| Compound | Space group | Method | Result |
|---|---|---|---|
| Hg3AsBr3 | P-3m1 | r²SCAN+rVV10 | calculated density 7.32 g/cm³; decomposition energy ΔEd (compound minus competing phases) 25 meV/atom; atomization energy per atom 1.79 eV/atom |
| NiSeO4 | Cmcm | r²SCAN+U | K0 83 GPa |
| LiBeP | P4/nmm | derived from r²SCAN and from AFQMC on cohesion (with the RPA's size correction) | volumetric cohesive energy from auxiliary-field quantum Monte Carlo 0.2744 eV/Å³ |
| CuAlTeSe | Cc | r²SCAN+rVV10 | shear modulus μ 29 GPa; E-modulus 76.1 GPa |